Calculated properties

K2NaMnF6 [I4/mmm] | r2SCAN+U | average volume of potassium atoms by Bader partitioning 19.0 Å^3 | average volume of sodium atoms by Bader partitioning 7.3 Å^3 | average volume of manganese atoms by Bader partitioning 7.3 Å^3 | average volume of fluorine atoms by Bader partitioning 15.0 Å^3
La3FeInS7 [P63] | r2SCAN meta-GGA | effective electron mass in the c direction 2.4 m_e